Calculated properties

O4 Si1 Zr1 (space group I4_1/amd, #141), P–vacancy defect pair (PSi–VZr), charge -1, C1 symmetry, local vibrational mode: the highest of 3 found about its light atoms, mainly a stretch of O-P by HSE06 at r2SCAN's lattice (remark: its lab check passed, but had no case like this) -> harmonic vibrational frequency 1190 1/cm
an extra Cr atom in amorphous Si3N4, mean over cells' lowest sites by HSE06 on r2SCAN geometries (remark: not checked against measurements; a learned potential made the glass; the guest binds to a flaw of the glass in some cells) -> (+3/+2) defect level above the top of the valence band 0.73 eV, (+2/0) defect level above the top of the valence band 2.06 eV
zinc-blende GaP (space group F-43m), Cr on Ga's site, charge -2, spin 5/2, about Td symmetry, nucleus: Ga with 4 P at 2.36 to 2.37 Å, 5.44 Å from the atom with the most spin, mean of 6 alike by hybrid DFT (HSE06) -> net unpaired spin inside the atomic Voronoi polyhedron 0.001 electrons
O-covered Ta(110) at a coverage of 9.8 O atoms/nm², starting from the clean surface, 0.92 nm² cell by rev-vdW-DF2//r2SCAN+rVV10 (remark: r2SCAN+rVV10 missed its lab check on level shifts) -> work function Φ 4.92 eV, work function change upon surface modification -0.01 eV